Computed values

Gd-substituted Pbca Hf₀.₅Zr₀.₅O₂ (antipolar orthorhombic), Gd/(all cations) = 6.25%, compensating O vacancy site fraction = 1.56%, epitaxially strained to the (001) plane of the polar phase at -3% biaxial strain, in its own lowest-energy orientation, single Hf₁₅Zr₁₅Gd₂O₆₃ SQS by HSE06 on r2SCAN+rVV10 geometries (remark: not checked against measurements; 4f levels left out) => HOMO energy relative to the polar Pca2_1 film, anion-aligned -0.18 eV, conduction band minimum relative to that of the polar Pca21 film (aligned at the anions) -0.04 eV
HfO₂ in the tetragonal P42/nmc phase with 6.25% titanium substitution on the cation sublattice, epitaxially strained to the (111) plane of the polar phase at 0% biaxial strain, in its own lowest-energy orientation, single Hf₃₀Ti₂O₆₄ SQS by HSE06 on r2SCAN+rVV10 geometries (remark: not checked against measurements) => HOMO energy relative to the polar Pca2_1 film, anion-aligned -0.15 eV, conduction band minimum relative to that of the polar Pca21 film (aligned at the anions) 0.37 eV
ZrO₂ with the monoclinic P21/c structure, Ba acceptors on 3.12% of the cation sublattice, O-site vacancies (1.56%) providing charge compensation, epitaxially strained to the (001) plane of the polar phase at +3% biaxial strain, in its own lowest-energy orientation, single Zr₃₁BaO₆₃ SQS by HSE06 on r2SCAN+rVV10 geometries (remark: not checked against measurements) => HOMO energy relative to the polar Pca2_1 film, anion-aligned -0.02 eV, conduction band minimum relative to that of the polar Pca21 film (aligned at the anions) 0.14 eV
La-substituted Pbca Hf₀.₅Zr₀.₅O₂ (antipolar orthorhombic), La/(all cations) = 6.25%, compensating O vacancy site fraction = 1.56%, epitaxially strained to the (111) plane of the polar phase at +2% biaxial strain, in its own lowest-energy orientation, single Hf₁₅Zr₁₅La₂O₆₃ SQS by HSE06 on r2SCAN+rVV10 geometries (remark: not checked against measurements) => HOMO energy relative to the polar Pca2_1 film, anion-aligned -0.06 eV, conduction band minimum relative to that of the polar Pca21 film (aligned at the anions) 0.24 eV
monoclinic (P21/c) ZrO2 with Y on 6.25% of the cation sites and compensating vacancies on 1.56% of the O sites, clamped to the polar phase's (111) plane at +1% biaxial strain, in its own lowest orientation, one quasi-random Zr30Y2O63 cell by HSE06 on r2SCAN+rVV10 geometries (remark: not checked against measurements) => HOMO energy relative to the polar Pca2_1 film, anion-aligned -0.20 eV, conduction band minimum relative to that of the polar Pca21 film (aligned at the anions) -0.02 eV
m-phase ZrO₂ with P21/c symmetry, in-plane lattice fixed to the polar phase's (001) plane at -3% biaxial strain, most stable orientation of this phase by HSE06 on r2SCAN+rVV10 geometries (remark: not checked against measurements) => HOMO energy relative to the polar Pca2_1 film, anion-aligned -0.15 eV, conduction band minimum relative to that of the polar Pca21 film (aligned at the anions) -0.24 eV
Pca2₁ ZrO₂ with 3.12% Mg on cation sites, compensated by vacancies on 1.56% of O sites, epitaxially strained to the (111) plane of the polar phase at +2% biaxial strain, in its own lowest-energy orientation, single Zr₃₁MgO₆₃ SQS by HSE06 on r2SCAN+rVV10 geometries (remark: not checked against measurements) => HOMO energy relative to the polar Pca2_1 film, anion-aligned 0.00 eV, conduction band minimum relative to that of the polar Pca21 film (aligned at the anions) 0.00 eV
Pca2₁ Hf₀.₅Zr₀.₅O₂ with 6.25% Al on cation sites, compensated by vacancies on 1.56% of O sites, epitaxially strained to the (001) plane of the polar phase at +2% biaxial strain, in its own lowest-energy orientation, single Hf₁₅Zr₁₅Al₂O₆₃ SQS by HSE06 on r2SCAN+rVV10 geometries (remark: not checked against measurements) => HOMO energy relative to the polar Pca2_1 film, anion-aligned -0.02 eV, conduction band minimum relative to that of the polar Pca21 film (aligned at the anions) 0.03 eV
Hf₀.₅Zr₀.₅O₂ with the monoclinic P21/c structure, Y acceptors on 6.25% of the cation sublattice, O-site vacancies (1.56%) providing charge compensation, epitaxially strained to the (111) plane of the polar phase at +3% biaxial strain, in its own lowest-energy orientation, single Hf₁₅Zr₁₅Y₂O₆₃ SQS by HSE06 on r2SCAN+rVV10 geometries (remark: not checked against measurements) => HOMO energy relative to the polar Pca2_1 film, anion-aligned -0.16 eV, conduction band minimum relative to that of the polar Pca21 film (aligned at the anions) 0.19 eV
t-phase Hf₀.₅Zr₀.₅O₂ (P42/nmc) with 6.25% Ga (cation-site basis) and 1.56% compensating O vacancies (O-site basis), epitaxially strained to the (001) plane of the polar phase at -2% biaxial strain, in its own lowest-energy orientation, single Hf₁₅Zr₁₅Ga₂O₆₃ SQS by HSE06 on r2SCAN+rVV10 geometries (remark: not checked against measurements; the tetragonal cell is distorted, and is tetragonal only on average) => HOMO energy relative to the polar Pca2_1 film, anion-aligned -0.16 eV, conduction band minimum relative to that of the polar Pca21 film (aligned at the anions) 0.31 eV
t-phase HfO₂ (P42/nmc) with 3.12% Ca (cation-site basis) and 1.56% compensating O vacancies (O-site basis), epitaxially strained to the (111) plane of the polar phase at -3% biaxial strain, in its own lowest-energy orientation, single Hf₃₁CaO₆₃ SQS by HSE06 on r2SCAN+rVV10 geometries (remark: not checked against measurements; the tetragonal cell is distorted, and is tetragonal only on average) => HOMO energy relative to the polar Pca2_1 film, anion-aligned -0.05 eV, conduction band minimum relative to that of the polar Pca21 film (aligned at the anions) 0.21 eV
HfO₂ in the tetragonal P42/nmc phase with 6.25% cerium substitution on the cation sublattice, epitaxially strained to the (111) plane of the polar phase at -1% biaxial strain, in its own lowest-energy orientation, single Hf₃₀Ce₂O₆₄ SQS by HSE06 on r2SCAN+rVV10 geometries (remark: not checked against measurements; the tetragonal cell is distorted, and is tetragonal only on average) => HOMO energy relative to the polar Pca2_1 film, anion-aligned -0.19 eV, conduction band minimum relative to that of the polar Pca21 film (aligned at the anions) -0.03 eV
monoclinic Hf₀.₅Zr₀.₅O₂, space group P21/c, with Ge substituted on 6.25% of the cation sublattice, epitaxially strained to the (001) plane of the polar phase at -3% biaxial strain, in its own lowest-energy orientation, single Hf₁₅Zr₁₅Ge₂O₆₄ SQS by HSE06 on r2SCAN+rVV10 geometries (remark: not checked against measurements) => HOMO energy relative to the polar Pca2_1 film, anion-aligned 0.06 eV, conduction band minimum relative to that of the polar Pca21 film (aligned at the anions) -0.16 eV
Pca2₁ HfO₂ with 6.25% Al on cation sites, compensated by vacancies on 1.56% of O sites, epitaxially strained to the (111) plane of the polar phase at +1% biaxial strain, in its own lowest-energy orientation, single Hf₃₀Al₂O₆₃ SQS by HSE06 on r2SCAN+rVV10 geometries (remark: not checked against measurements) => HOMO energy relative to the polar Pca2_1 film, anion-aligned 0.00 eV, conduction band minimum relative to that of the polar Pca21 film (aligned at the anions) 0.00 eV
ZrO₂ in the tetragonal P42/nmc phase with 6.25% cerium substitution on the cation sublattice, epitaxially strained to the (111) plane of the polar phase at +2% biaxial strain, in its own lowest-energy orientation, single Zr₃₀Ce₂O₆₄ SQS by HSE06 on r2SCAN+rVV10 geometries (remark: not checked against measurements; the tetragonal cell is distorted, and is tetragonal only on average) => HOMO energy relative to the polar Pca2_1 film, anion-aligned -0.06 eV, conduction band minimum relative to that of the polar Pca21 film (aligned at the anions) 0.06 eV
antipolar Pbca phase of HfO₂ with 6.25% Si substitution on the cation sublattice, epitaxially strained to the (001) plane of the polar phase at 0% biaxial strain, in its own lowest-energy orientation, single Hf₃₀Si₂O₆₄ SQS by HSE06 on r2SCAN+rVV10 geometries (remark: not checked against measurements) => HOMO energy relative to the polar Pca2_1 film, anion-aligned 0.15 eV, conduction band minimum relative to that of the polar Pca21 film (aligned at the anions) -0.48 eV